a-InGaZnO₄, Ga atom (bonded to 4 O; to 5 O without the defect; 2.45 Å from the defect) at an O vacancy holding one H (charge +1; as H on metal; the missing O was bonded to 2 Ga and 1 Zn; nearest metals Zn at 2.2 Å, Ga at 2.2 Å, Ga at 2.4 Å, Zn at 2.8 Å and Ga at 3.2 Å) by LAK on r2SCAN geometries (remark: such values missed their lab check; a learned potential made the glass) => ⁷¹Ga C_Q 9.0 MHz